Simulation summary

Formula	Symmetry	System	Functional	Remark	Result
tetragonal Ni₉TaSb₂	P4/mmm	point defect W_{Ta}, on 1 of 4 sublattice sites	GGA-PBEsol	-	energy of substitution 1.36 eV
orthorhombic ordered Cd₀.₇₅Hg₀.₂₅Se₀.₅S₀.₅	Amm2	-	HSE12	-	calculated energy gap 1.52 eV
Ba2OHI	-	(100) film, about 12 Å thick (on the ordered crystal's own axes)	sX-LDA	-	IP 5.10 eV
MgZnSe2	Pmc21	-	GGA-PBEsol	-	lowest optical-branch frequency at the BZ center (negative for an imaginary mode) 47.45 cm⁻¹
monoclinic Bi₃SbS₂Se₂Te₂	Cm	-	r2SCAN+rVV10	doubtful: it includes the strain energy of another functional's geometry	E_mix (ref. Sb₂SSeTe and Bi₂SSeTe, both C2/m) -3.596 meV/atom
Sr2PtPd3Ga4	P-4m2	-	OFR2	-	DOS within ~0.4 eV of EF 0.504 states/eV per atom
BaPtTeO6	P312	(11-20) surface, 7.9 Å film	GGA-PBEsol	doubtful: the cells may differ in a second way, such as a distortion that only some of them made, so their differences needn't come from the stated change	calculated minimum direct energy gap 0.556 eV
ilmenite-type nickel titanate	-	point defect Ba_{Ti}, on 1 of 8 sublattice sites	HSE	not the ground state; doubtful	calculated max. energy gap near EF 1.686 eV
orthorhombic AlPd₅Mg₂	Pbam	(1 0 0) surface, film 8.1 angstroms in thickness	r2SCAN+SOC	doubtful: it includes the strain energy of another functional's geometry	surface formation energy 1.63 J/m^2
orthorhombic AuPt₂Ni₂Sc	Imm2	-	r²SCAN	-	formation energy per atom -0.58 eV per atom
corundum-type V2O3	R-3c	H substituting for O, 8.33% H	HSE	-	DOS within ~0.4 eV of EF 0.005 states/eV per atom; total spin magnetic moment of the cell 17 μB; largest local spin magnetic moment μ_spin 1.930 μB
tetragonal Ni₄CoSc₅	P4/mmm	(1 1 0) surface, film 4.4 angstroms in thickness	HSE	doubtful	workfunction 3.26 eV